First-principles data

1. breakdown of SiClCH3 already adsorbed on Ni/Si-terminated NiSi(111) into CH3* and SiCl*: rev-vdW-DF2 C-Si distance in the transition state (breaking bond) 2.08 Å, magnitude of the transition state's imaginary frequency (rigid slab) 146 cm-1, net Bader charge on the adsorbate in the transition state -0.30 e, zero-point correction to the forward barrier -0.04 eV